DFT results

Within DFT-r2SCAN, Y3Ni2PdIn3 intermetallic (P-62m) is found to have a heat of formation of -0.65 eV atom⁻¹.

Within DFT-r2SCAN, Sr2RhTaO6 (C2/m) is found to have a heat of formation of -2.75 eV atom⁻¹.

LaNi2Be2 (I4/mmm) was studied in DFT-r2SCAN, where its heat of formation equals -0.16 eV atom⁻¹.

La2RuTl (P4/mmm) was studied in r2SCAN+rVV10, where its heat of formation equals -0.34 eV atom⁻¹.

Within rev-vdW-DF2, I14Pb6Si (R-3) is found to have a heat of formation of -0.55 eV atom⁻¹.

the calcium lead oxide CaPb2O5 (C2/c) was studied in r2SCAN+rVV10, where its heat of formation equals -1.52 eV atom⁻¹.

tetragonal tin monophosphide was studied in r2SCAN+rVV10, where its heat of formation equals -0.05 eV atom⁻¹.

Within r2SCAN+rVV10, Hf2Si2TeS (P4mm) is found to have a heat of formation of -1.02 eV atom⁻¹.

the rubidium lead bismuth fluoride RbPbBiF6 (I4mm) was studied in DFT-r2SCAN, where its heat of formation equals -2.66 eV atom⁻¹.

Within DFT-HSE06, lanthanum copper oxysulfide (LaCuOS) (P4/nmm) is found to have a heat of formation of -2.22 eV atom⁻¹.

Within DFT-r2SCAN, Y2NiCu intermetallic (Fm-3m) is found to have a heat of formation of -0.26 eV atom⁻¹.

Within r2SCAN+rVV10, BaSrCdTe3 (Pnma) is found to have a heat of formation of -1.52 eV atom⁻¹.

Ca2P2Se6 (R-3) was studied in r2SCAN+rVV10, where its heat of formation equals -1.02 eV atom⁻¹.

Within vdW-DF3-opt2, Cl2La2P (R-3m) is found to have a heat of formation of -2.15 eV atom⁻¹.

the thorium nickel zinc germanide ThNiZnGe2 (I-4m2) was studied in DFT-r2SCAN, where its heat of formation equals -0.55 eV atom⁻¹.

Within DFT-r2SCAN, Mg3Pd intermetallic (P63cm) is found to have a heat of formation of -0.42 eV atom⁻¹.

zinc carbodiimide (ZnCN2) (I-42d) was studied in r2SCAN+rVV10, where its heat of formation equals -0.17 eV atom⁻¹.

Within DFT-r2SCAN, KBa4B3N6 (Im-3m) is found to have a heat of formation of -1.15 eV atom⁻¹.

Within DFT-r2SCAN, BHMg (R-3m) is found to have a heat of formation of -0.10 eV atom⁻¹.

Within DFT-r2SCAN, Li2ZnCl4 (Fd-3m) is found to have a heat of formation of -1.78 eV atom⁻¹.

Within r2SCAN+rVV10, ThPt3Al2 (P6/mmm) is found to have a heat of formation of -1.08 eV atom⁻¹.

Within DFT-r2SCAN, Li6CaCeN4 (P2/m) is found to have a heat of formation of -0.77 eV atom⁻¹.

Within DFT-r2SCAN, LaSF (P4/nmm) is found to have a heat of formation of -3.46 eV atom⁻¹.

Within r2SCAN+rVV10, the cesium gold indium sulfide CsAu4InS4 (P-421c) is found to have a heat of formation of -0.46 eV atom⁻¹.